Calculated properties

crystal; symmetry; theory; result
Rb2NaCoH6; Fm-3m, #225; r2SCAN meta-GGA; "convex hull distance ΔE_hull 23 meV atom⁻¹; cohesive energy (E_coh) 2.39 eV/atom; mass density 3.21 g/cm3"
Rb2NaSrCl5; Cmc21, #36; r2SCAN+rVV10 shifted to the HSE06 gap; "RI (long-wavelength limit) 1.60; high-frequency dielectric constant 2.56; real part of the complex refractive index at 589 nm 1.62; long-wavelength birefringence 0.012; optical birefringence at 589 nm 0.013; reciprocal dispersive power 49"
BaLa2CuO5; I4/mcm, #140; r2SCAN meta-GGA; "NN Cu–O separation 1.95 Å; NN La–O separation 2.36 Å; NN Ba–O separation 2.91 Å"
RbKAuP; P21/m, #11; r2SCAN+rVV10; "effective mass of holes at 13° to the bc-plane normal 2.0 m0; mh* (∥ b) 2.6 m0; hole effective mass at 13° from the c axis 3.7 m0"